compound & space group & system & experiment & method & computed band gap [eV] \\
\hline
Ni$_7$Ge & P-6m2 & +3.6% biaxial strain in the (0001) plane, other dimensions held & - & HISS & 0.0 \\
AlPd$_2$Pt & Fmmm & +1% uniaxial strain along [100] & - & PBEsol & 0.0 \\
ScP & Fm-3m & on the lattice of GaP & unstrained ScP (Fm-3m): band gap = 1.1 eV & TPSS & 0.0 \\
B$_7$N$_5$P$_2$ & I-4m2 & - & - & HSE06 & 1.6 \\
PbInScI$_6$ & P312 & - & - & HSE06 & 2.6 \\
C$_8$H$_{10}$ & P2$_1$/c & - & - & HSE06+D3 & 5.4 \\
Ni$_2$LuMgP$_2$ & P-3m1 & on the lattice of MgLaNi2P2 & - & PBEsol+U & 0.0 \\
CdZnTe2 & Amm2 & - & - & HSE06 & 0.0 \\